Calculated properties

With r2SCAN meta-GGA, we obtain for Bᵢ diffusion in NbC (niobium monocarbide) in No. 225 (at the highest-energy saddle point for 3D diffusion, B coordinated by 2 C) a shortest boron-carbon distance of 1.48 Å, a distance between the B atom and the closest C site of the perfect lattice of 1.59 Å and a boron hopping distance of 1.95 Å.
Calculations on gaseous BMe2(acac)⁺ (doublet, cation of: (acetylacetonato)dimethylborane) with ωB97X-D3(BJ) yield a shortest B–C bond length (central atom to ligand) of 1.562 Å, a maximum B–C distance (central atom to ligand) of 2.124 Å, a B–O interatomic distance (central atom to ligand) of 1.430 Å, an angle C-B-C of 100 deg, a narrowest C–B–O angle of 98 deg and a maximum C–B–O valence angle of 119 deg.